compound & system & method & remark & ε(+2/+1) − E_VBM, a-Al₂O₃ [eV] \\
\hline
oxygen vacancy (V_O) close to the interface between amorphous Al₂O₃ and amorphous SiO₂ & 2.6 Å into the a-Al₂O₃ from interface 1 & TASK & one site in one model; a metastable level in HSE06; includes a wider rearrangement of the stack; a lower structure may be missing; the same calculation in HSE06 missed its lab check & 3.58 \\